{"compound": "YPd4In3", "space_group": "P4/mmm", "method": "r²SCAN", "5p orbital population per In atom (occupied states)": 2.1, "occupied In 5p band center relative to the Fermi level [eV]": -3.34}
{"compound": "ordered Cs2.5K0.5Bi", "space_group": "P-6m2", "method": "HSE", "theoretical direct gap Eg^dir [eV]": 0.60, "theoretical Eg^SOC [eV]": 0.00}
{"compound": "LaPtZr", "space_group": "P4/nmm", "method": "r²SCAN", "resistivity–mean free path product along the worst axis [×10⁻¹⁶ Ω m²]": 14.4}
{"compound": "K4S8ThY3", "space_group": "R-3m", "method": "r2SCAN+rVV10", "interband ε2 at 3 eV": 0.23, "interband ε2 at 5 eV": 4.0}